Computed values

DFT-r2SCAN predicts that a Pb-for-Al substitution in AlIn3AsSb3 [No. 38] (substitution level 1/4) (remark: doubtful) has a substitution energy E_sub of 1.2 eV.
vdW-DF-C09 gives Ca2LaCu4Ga2 [C2/m] a density of states N(E) averaged over approximately E_F ± 0.2 eV of 0.608 states/eV per atom.